Simulation summary

lithium orthotellurate (space group R3̄) by HSE → calculated smallest direct gap 5.461 eV
Mg₄RbSb₃ (space group R3̄m) by GW (G0W0@HSE06) → calculated smallest direct gap 1.855 eV
CsRbNa2Se2 (space group P4mm) by HSE → calculated smallest direct gap 3.001 eV
NbBiO5 (space group P4/n) by r2SCAN+rVV10 → calculated smallest direct gap 1.123 eV
As₃Ga₅InSb₃ (space group P3m1), +2.4% (0001) biaxial strain by HSE → calculated smallest direct gap 0.191 eV, energy relative to the unstrained cell 12.40 meV/atom, mean in-plane stress, positive in tension 2.981 GPa
post-perovskite calcium metastannate, -1% [100] uniaxial strain by GGA-PBEsol → calculated smallest direct gap 2.661 eV
YLuO3 (space group R32), on the lattice of YScO3 by r2SCAN+D3(BJ)-ATM → calculated smallest direct gap 4.944 eV
N₆PTaZn₄ (space group Cm), lattice fixed to that of Zn₄AsPN₆ by DD-r2SCANH → calculated smallest direct gap 4.412 eV
CdAs2O6 (space group P-31m), on the lattice of MgAs2O6 by SCAN0 → calculated smallest direct gap 6.451 eV
wurtzite beryllium monoxide (space group P6₃mc), uniaxial ε_[0001] = -2.25%, ε⊥ = 0 by r²SCAN → calculated smallest direct gap 8.685 eV; vs experiment: unstrained BeO (wurtzite, P63mc): band gap = 10.59 eV
As₂Ga₂In₅P₅ (space group R3m), +1.5% biaxial strain parallel to (0001), zero out-of-plane strain by SCAN+rVV10 → calculated smallest direct gap 0.265 eV
CuFr₅O₂Te (space group P4/mmm) by N12-SX → calculated smallest direct gap 1.526 eV